Calculated properties

Calculations on rhombohedral In$_2$TeS (#160) with PET-MAD-S 1.6 (machine-learned potential) yield a G$_{Hill}$ of 19.51 GPa, an E$_{VRH}$ of 50.85 GPa, a C11 of 70.07 GPa, a C12 of 34.39 GPa, a C13 of 27.33 GPa and a C33 of 69.84 GPa.
With SevenNet-0 (machine-learned potential), we obtain for orthorhombic ScPt$_2$In (#63) a G$_{Hill}$ of 28.90 GPa, an E$_{VRH}$ of 81.38 GPa, a Poisson's ratio (Voigt–Reuss–Hill average) of 0.408, a polycrystalline longitudinal elastic wave velocity v$_l$ of 3.791 km s⁻¹, an aggregate shear-wave velocity V$_S$ of 1.493 km s⁻¹ and an elastic Debye temperature θ$_D$ of 193.6 K.
With SevenNet-l3i5 (machine-learned potential), we obtain for Mo2GeSi3 (Amm2) a G$_{Hill}$ of 87.80 GPa, an E$_{VRH}$ of 229.7 GPa, a Poisson's ratio (Voigt–Reuss–Hill average) of 0.308, a polycrystalline longitudinal elastic wave velocity v$_l$ of 6.805 km s⁻¹, an aggregate shear-wave velocity V$_S$ of 3.583 km s⁻¹ and an elastic Debye temperature θ$_D$ of 493.6 K.
Calculations on TaVPd2Al2 (P-4m2) with PBEsol yield a G$_{Hill}$ of 59.93 GPa, an E$_{VRH}$ of 159.3 GPa, a C11 of 245.2 GPa, a C12 of 96.25 GPa, a C13 of 124.7 GPa and a C33 of 217.7 GPa.
With SevenNet-l3i5 (machine-learned potential), we obtain for orthorhombic Fe$_6$AlGaGe$_4$ (#71) a G$_{Hill}$ of 58.23 GPa, an E$_{VRH}$ of 152.2 GPa, a max. Γ phonon freq. (computed cell) of 277.6 cm^-1, a formation energy referenced to the P6/mmm phases of Fe$_3$GaGe$_2$ and Fe$_3$AlGe$_2$ of -1.155 meV/atom, a Poisson's ratio (Voigt–Reuss–Hill average) of 0.307 and a polycrystalline longitudinal elastic wave velocity v$_l$ of 5.530 km s⁻¹.
With SevenNet-0 (machine-learned potential), we obtain for tetragonal Ga$_4$GeBi$_2$Se (#121) a G$_{Hill}$ of 11.49 GPa, an E$_{VRH}$ of 31.01 GPa, a C11 of 45.04 GPa, a C12 of 28.42 GPa, a C13 of 27.90 GPa and a C33 of 50.49 GPa.
With PBEsol, we obtain for tetragonal Y$_2$Sc$_2$CSn$_2$ (#139) a G$_{Hill}$ of 52.79 GPa, an E$_{VRH}$ of 130.3 GPa, a C11 of 182.5 GPa, a C12 of 43.43 GPa, a C13 of 29.25 GPa and a C33 of 167.7 GPa.
Calculations on trigonal NaKPdC$_2$ (#156) with PBEsol yield a G$_{Hill}$ of 16.46 GPa, an E$_{VRH}$ of 43.62 GPa, a C11 of 39.34 GPa, a C12 of 20.22 GPa and a C13 of 13.75 GPa.
With MACE-MPA-0 (machine-learned potential), we obtain for cubic Li$_3$Cu (#225) a G$_{Hill}$ of 6.44 GPa, an E$_{VRH}$ of 17.64 GPa, a C11 of 23.17 GPa, a C12 of 22.38 GPa, a C44 of 19.60 GPa and a Poisson's ratio (Voigt–Reuss–Hill average) of 0.370.
Calculations on orthorhombic WRuIr$_2$ (#40) with PBEsol yield a G$_{Hill}$ of 229.4 GPa, an E$_{VRH}$ of 571.9 GPa, a Poisson's ratio (Voigt–Reuss–Hill average) of 0.246, a polycrystalline longitudinal elastic wave velocity v$_l$ of 5.886 km s⁻¹, an aggregate shear-wave velocity V$_S$ of 3.414 km s⁻¹ and an elastic Debye temperature θ$_D$ of 466.7 K.
Calculations on Ta2WC2Si (I4mm) with MACE-MPA-0 (machine-learned potential) yield a G$_{Hill}$ of 56.76 GPa, an E$_{VRH}$ of 158.6 GPa, a C11 of 436.6 GPa, a C12 of 253.9 GPa, a C13 of 149.6 GPa and a C33 of 360.1 GPa.
Calculations on monoclinic Ag$_2$ZnSiSTe$_3$ (#8) with PBEsol yield a G$_{Hill}$ of 17.16 GPa, an E$_{VRH}$ of 46.49 GPa, a max. Γ phonon freq. (computed cell) of 428.7 cm^-1, a Poisson's ratio (Voigt–Reuss–Hill average) of 0.354, a polycrystalline longitudinal elastic wave velocity v$_l$ of 3.663 km s⁻¹ and an aggregate shear-wave velocity V$_S$ of 1.741 km s⁻¹.
With GAM, we obtain for monoclinic Ba$_4$P$_2$ClBr (#10) a G$_{Hill}$ of 15.29 GPa, an E$_{VRH}$ of 38.55 GPa, a Poisson's ratio (Voigt–Reuss–Hill average) of 0.261, a polycrystalline longitudinal elastic wave velocity v$_l$ of 3.440 km s⁻¹ and an aggregate shear-wave velocity V$_S$ of 1.958 km s⁻¹.
With MACE-MPA-0+D3(BJ) (machine-learned potential), we obtain for triclinic Hf$_2$Se$_4$I$_3$Br (#1) a G$_{Hill}$ of 15.10 GPa, an E$_{VRH}$ of 37.84 GPa, a max. Γ phonon freq. (computed cell) of 289.1 cm^-1, a formation energy referenced to the C2/m phases of HfSe$_2$I$_2$ and HfSe$_2$Br$_2$ of 4.402 meV/atom and a Poisson's ratio (Voigt–Reuss–Hill average) of 0.253.
With BEEF-vdW, we obtain for Al2SeSH2 (P1) a G$_{Hill}$ of 9.97 GPa, an E$_{VRH}$ of 24.82 GPa, a max. Γ phonon freq. (computed cell) of 4422 cm^-1 and a Poisson's ratio (Voigt–Reuss–Hill average) of 0.245.
With SevenNet-0 (machine-learned potential), we obtain for rhombohedral YCd$_2$PO$_6$ (#148) a G$_{Hill}$ of 69.41 GPa, an E$_{VRH}$ of 182.3 GPa, a Poisson's ratio (Voigt–Reuss–Hill average) of 0.313, a polycrystalline longitudinal elastic wave velocity v$_l$ of 6.350 km s⁻¹, an aggregate shear-wave velocity V$_S$ of 3.312 km s⁻¹ and an elastic Debye temperature θ$_D$ of 487.9 K.